Simulation summary

Formula  Symmetry  System  Theory  Work function Φ [eV]
AlPd2Si(100)  P21, monoclinic  -  DFT-r2SCAN  4.74
Co3Si  Fm-3m  (110) surface  DFT-r2SCAN  4.95
Ga3Ni4Y2(150)  Cmce, orthorhombic  nonmagnetic calculation  DFT-r2SCAN  3.65
Ga3Ni2(10-10)  P-3m1, trigonal  nonmagnetic calculation  DFT-r2SCAN  4.63